Task: estimate the r²SCAN result for Ti2AsN (space group R3m, no. 160).
Answer: bulk modulus 191 GPa

Q: What does r²SCAN give for La4NiPt (space group P21/m, no. 11)?
A: The bulk modulus is 39 GPa.

Task: estimate the r2SCAN+rVV10 result for Ba(OH)2·3H2O (space group Pnma, no. 62).
Answer: bulk modulus 38 GPa

Q: What does r2SCAN+U give for BaFe(SeO4)2 (space group P-1)?
A: The bulk modulus is 53 GPa.